Simulation summary

According to r²SCAN+rVV10, the (10-11) surface of RbTmS2 (R-3m) (ending in half a plane of Rb over S, from the bulk band edges) (remark: 4f levels left out) has an E_vac − E_CBM of 1.8 eV.

According to r²SCAN+U, a (011)-oriented surface of BaLa2NiO5 (Immm, no. 71) (terminated by half a layer of Ba over O, from the bulk band edges) has an E_vac − E_CBM of 0.5 eV.

According to hybrid DFT (HSE06), a (010)-oriented surface of CuRuF6 (P-1, no. 2) (terminated by F over 2 F, from the bulk band edges) has an E_vac − E_CBM of 6.3 eV.

At the r²SCAN+rVV10 level, a (101)-oriented surface of Sr4Bi2O (I4/mmm, no. 139) (terminated by half a layer of SrO over Sr, from the bulk band edges) shows an E_vac − E_CBM of 1.4 eV.

According to hybrid DFT (HSE06), a (101)-oriented surface of Al2SbAs (I-42d, no. 122) (terminated by half a layer of Sb over Al, from the bulk band edges) has an E_vac − E_CBM of 3.4 eV.

According to DFT (r2SCAN), a (010)-oriented surface of lakargiite (calcium zirconium trioxide) (terminated by CaO over O, from the bulk band edges) has an E_vac − E_CBM of 0.4 eV.

According to r²SCAN+rVV10, the (10-14) surface of MgCdSe2 (R3m) (ending in half a plane of MgCd over 2 Se, from the bulk band edges) has an E_vac − E_CBM of 4.7 eV.

At the DFT (r2SCAN) level, a (101)-oriented surface of AgZn2AlS4 (I-42m, no. 121) (terminated by half a layer of Ag over S, from the bulk band edges) shows an E_vac − E_CBM of 3.8 eV.